DFT results

SevenNet-l3i5 (machine-learned potential) predicts that HfZrCo2Ni2Si4 (C2/m, No. 12) has an elastic Debye temperature of 390.9 K.